Calculated properties

Crystal	Space group	System	Functional	Remark	Shortest bond length from Na to its first coordination sphere [Å]	Maximum first-shell Na–neighbour separation r<sub>max</sub> [Å]
KNN	Pm, no. 6	under biaxial strain of -0.75% in the (001) plane	r²SCAN	doubtful: two programs disagree under PBEsol	2.475	3.202
NaICl<sub>2</sub>	C2/c, no. 15	-	HSE06	-	2.788	3.000